First-principles data

We ran r2SCAN on YSi in P21/m and found that its atomic volume is 22 Å^3/atom.
When Nb2TiMo in Fm-3m is calculated with PBEsol, the atomic volume is 16 Å^3/atom.